DFT results

At the r²SCAN level, trigonal BaPtTeO6 [P312, trigonal] shows a lowest zone-center optical phonon frequency (negative if imaginary) of 90.24 cm^-1, an average ε_∞ of 4.023, a n_∞ (orientational average) of 2.006 and a birefringence n_∥ − n_⊥ relative to the optic axis of -0.337.

At the r²SCAN level, rhombohedral BaSrAsI [R3m, rhombohedral] (-0.8% biaxial strain in the (11-20) plane) shows a lowest zone-center optical phonon frequency (negative if imaginary) of 56.97 cm^-1.

According to GGA-PBEsol, thortveitite-type Sc2Ge2O7 has a lowest zone-center optical phonon frequency (negative if imaginary) of -57.93 cm^-1.

At the r²SCAN level, CaCu4In [F-43m] (+0.75% uniaxial strain along [001]) shows a lowest zone-center optical phonon frequency (negative if imaginary) of 102.8 cm^-1.